Computed values

We ran r²SCAN on (100) cleavage through a layer of substitutional Ga on Cu sites in copper in Fm3̄m (1 Ga per 4 primitive in-plane unit cells (planar density 3.92 × 10¹⁴ cm⁻²), electrically neutral cell, fracture plane between layers initially 1.79 Å apart) (remark: not checked against measurements) and found that its rigid ΔW_sep per Ga atom (doped minus pure crystal) is -0.42 eV, its maximum traction under rigid separation is 21.7 GPa and its relative shift of the maximum traction from the pure-crystal value is -8.0 %.